Computed values

[r2SCAN molecular dynamics] Si(111), with one CH3 on each top Si atom, one impact of a neutral 50 eV Ar atom, incident along the normal, on a line that passes 1.03 Å from H 2.3 Å above the top and 1.30 Å from H 2.3 Å above the top, slab at 0 K, depths below the host's highest atom, negative above it (remark: one trajectory, not a mean): projectile kinetic energy at 0.8 fs = 50.02 eV, projectile kinetic energy at 5 fs = 49.81 eV, projectile kinetic energy at 9.2 fs = 48.42 eV, projectile kinetic energy at 13.5 fs = 44.08 eV, projectile kinetic energy at 18 fs = 38.89 eV, projectile kinetic energy at 22.7 fs = 36.81 eV
[r2SCAN molecular dynamics] aminated monoclinic HfO2(001), with 3.8 bridging NH2 and 3.8 bridging OH per nm², after adding 3.8 HF per nm², one impact of a neutral 50 eV Ar atom, target at 0 K, bombarded at normal incidence, line of incidence 0.12 Å from F (0.3 Å above the surface) and 1.94 Å from Hf (0.8 Å deep), depth zero at the highest host atom, negative on the vacuum side (remark: the total energy wasn't well conserved; one trajectory, not a mean): projectile kinetic energy at 0.8 fs = 50.03 eV, projectile kinetic energy at 5 fs = 50.01 eV, projectile kinetic energy at 9.2 fs = 49.39 eV, projectile kinetic energy at 13.4 fs = 43.67 eV, projectile kinetic energy at 17.8 fs = 23.51 eV, projectile kinetic energy at 18.8 fs = 18.93 eV
[r2SCAN molecular dynamics] α-quartz SiO2(0001) with 9.7 geminal silanols per nm², one impact of a neutral 50 eV Ar atom, incident along the normal, aimed at a point 0.1 Å from the highest Si atom, on a line that passes 1.36 Å from O at the top and 1.42 Å from O 0.2 Å below the top, slab at 0 K, depths below the host's highest atom, negative above it (remark: the total energy wasn't well conserved; one trajectory, not a mean): projectile kinetic energy at 36 fs = 1.26 eV, projectile kinetic energy at 59.4 fs = 1.59 eV, projectile kinetic energy at 82 fs = 1.55 eV, projectile kinetic energy at 104.8 fs = 1.56 eV, projectile kinetic energy at 127.7 fs = 1.58 eV, projectile kinetic energy at 149.6 fs = 1.59 eV
[r2SCAN molecular dynamics] restructured a-Si3N4 with NH2 and NH, one impact of a neutral 25 eV Cl atom, normally incident, aimed 1.12 Å from N at depth 4.2 Å and 0.41 Å from Si at depth 5.2 Å, substrate temperature 0 K, depths relative to the highest substrate atom, negative above it (remark: one trajectory, not a mean; a learned potential made the glass): projectile kinetic energy at 0.8 fs = 25.55 eV, projectile kinetic energy at 6.1 fs = 25.64 eV, projectile kinetic energy at 11.4 fs = 25.63 eV, projectile kinetic energy at 16.8 fs = 25.45 eV, projectile kinetic energy at 22.1 fs = 25.27 eV, projectile kinetic energy at 27.5 fs = 24.83 eV